{"formula": "O2 on β-Si3N4(10-10) with surface coverages of 4.5 NH2/nm² and 4.5 NH/nm²", "case": "intact molecule, surface coverage 0.76 nm^-2", "xc": "HSE06-D3//r2SCAN+rVV10", "remark": "not checked against measurements; at best metastable, as a reacted form is lower in r2SCAN+rVV10", "electronic adsorption energy ΔE_ads, exothermic negative [eV]": -0.14}